DFT (r2SCAN) predicts that C-substituted Si₃Ge (P-4m2, 0.694% of Si atoms replaced, dopant density 2.5×10²⁰ cm⁻³) (ordered alloy, periodic array of neutral dopants, site beside 4 Si, at the undoped r2SCAN lattice, site symmetry -42m, no spin-orbit coupling) (remark: the same calculation in HSE06 missed its lab check; another form is close in energy, and other methods may prefer it) has a calculated bandgap shift upon doping, measured between the host-like band edges of -0.009 eV.
a mean-field microkinetic model on RPBE//rev-vdW-DF2 (worse than guessing on published processes) gives thermal ALD of MoSi2 on Si-terminated tetragonal MoSi2(112) from MoCl4, then Si2Cl6, then H2 (doses: 10 Pa for 2 s then 100 Pa for 10 s then 100 Pa for 10 s, with 5 s purges) (remark: this model missed its lab check; some by-products' volatility is assumed; no growth of MoSi2; that may be false, as this functional puts deposition too far uphill; not yet steady) a net Mo deposition per ALD cycle at 200 °C of 0.00 atoms/nm² and a net Si deposition per ALD cycle at 200 °C of 0.00 atoms/nm².
r²SCAN-D4/SMD//B3LYP-D4 with 12 explicit outer waters gives ligand exchange between [AsO₂(OH)₂]⁻ and C₂H₄O₂ yielding [AsO₂(C₂H₃O₂)(OH)]⁻ and H₂O in aqueous solution (ligand, in any protonation state: acetate) (remark: not checked against measurements, and ωB97M-V/SMD's mean absolute error on binding constants is 1.8 log units; a species may have a lower form) a log K at 25 °C of -5.2.
r²SCAN+rVV10 predicts that the etch step (*NH)(*O)2SiF + HF(g) → (*NH)(*O)SiF2 + *OH (HF breaking the Si-O back bond; NH in place of one of the site's O neighbours) on α-cristobalite SiO₂(101) slab terminated by 4.9 single Si–OH groups per nm² of surface (computational cell spanning 1.63 nm² in the surface plane) (remark: this method missed its lab check on barriers) has a barrier height ΔE‡ above the adsorbed pre-reaction complex of 1.50 eV, a transition-state energy relative to the separated reactants of 0.80 eV and a reverse activation energy of 0.48 eV.